Simulation summary

At the mBEEF level, rhombohedral NaAsSe2 [#166] shows an average electron effective mass of 0.18 m0. At the r2SCAN0 level, rhombohedral Zn3Be2SSe4 [#160] (pressure: 2 GPa) shows a calculated electronic band gap of 4.20 eV. At the PET-OMat-S (machine-learned potential) level, rhombohedral SnInZnBa [#160] shows a Hill shear modulus of 15.94 GPa, an E_VRH of 40.88 GPa, a single-crystal elastic constant C11 of 56.41 GPa, a single-crystal elastic constant C12 of 22.39 GPa, a single-crystal elastic constant C13 of 20.10 GPa and a single-crystal elastic constant C33 of 45.92 GPa. According to WC, cubic GaAuCa2 [#225] (remark: without LO-TO splitting) has an ω_max(Γ) of 202 cm-1.